With r2SCAN+rVV10, we obtain for a fcc Ag(111)/cubic CoSi₂(111) junction a work of separation of 2.30 J/m², a shortest distance across of 2.45 Å and a contact potential of -0.639 eV.
Calculations on a TiSi₂(010) (Cmcm)/fcc Cu(100) junction with r2SCAN+rVV10 yield a work of separation of 4.10 J/m², a shortest distance across of 2.39 Å and a contact potential of -0.379 eV.
With r2SCAN+rVV10, we obtain for a cubic Si(110)/monoclinic Cu₂SnS₃(010) junction a work of separation of 2.35 J/m², a shortest distance across of 2.23 Å and an interface dipole of -0.159 eV.
With r2SCAN+rVV10, we obtain for a cubic ZnS(110)/tetragonal CuGaS₂(110) junction a work of separation of 1.34 J/m², a shortest distance across of 2.27 Å and an interface dipole of -0.183 eV.
With r2SCAN+rVV10, we obtain for a cubic NaBr(100)/cubic TiCoSb(100) junction a work of separation of 0.902 J/m², a shortest distance across of 2.65 Å and an interface dipole of -1.71 eV.
With r2SCAN+rVV10, we obtain for P63mc ZnO(11-20) on P42/nmc HfO2(100), fit 2 a work of separation of 1.47 J/m², a shortest distance across of 1.84 Å and an interface dipole of 0.954 eV.
Calculations on a cubic ZnS(100)/α-SrBr₂(001) junction with r2SCAN+rVV10 yield a work of separation of 0.708 J/m², a shortest distance across of 2.48 Å and an interface dipole of 1.45 eV.
Calculations on a cubic BaO(100)/tetragonal Bi₂OS₂(001) junction with r2SCAN+rVV10 yield a work of separation of 0.627 J/m², a shortest distance across of 3.24 Å and an interface dipole of -1.68 eV.
Calculations on a cubic BaSnO₃(100)/monoclinic As₂Se₃(010) junction with r2SCAN+rVV10 yield a work of separation of 0.540 J/m², a shortest distance across of 2.75 Å and an interface dipole of 0.317 eV.
With r2SCAN+rVV10, we obtain for a cubic Xe(111)/rhombohedral InGaZnO₄(112̄0) junction a work of separation of 0.243 J/m², a shortest distance across of 3.28 Å and an interface dipole of -0.545 eV.
With r2SCAN+rVV10, we obtain for a cubic NaBr(110)/rhombohedral Sr₂NI(101̄4) junction, coincidence cell 2 a work of separation of 0.474 J/m², a shortest distance across of 2.66 Å and an interface dipole of 0.188 eV.
With r2SCAN+rVV10, we obtain for an orthorhombic perovskite NaMgF₃(101)/orthorhombic Y₃TaO₇(010) junction a work of separation of 0.949 J/m², a shortest distance across of 2.17 Å and an interface dipole of -0.581 eV.
Calculations on a cubic Fe₄N(110)/zinc-blende AlSb(110) junction with r2SCAN+rVV10 (remark: this method failed a lab check: work of separation) yield a work of separation of 2.07 J/m².
With r2SCAN+rVV10, we obtain for a cubic TiN(100)/orthorhombic SrSnO₃(010) junction (remark: this method failed a lab check: work of separation) a work of separation of 2.37 J/m².
With r2SCAN+rVV10, we obtain for a zinc-blende BeTe(110)/monoclinic Ga₂Se₃(010) junction a work of separation of 1.10 J/m², a shortest distance across of 2.25 Å and an interface dipole of 0.483 eV.
Calculations on a tetragonal BiOCl(001)/orthorhombic As₂O₅(100) junction with r2SCAN+rVV10 yield a work of separation of 0.218 J/m², a shortest distance across of 1.66 Å and an interface dipole of -1.23 eV.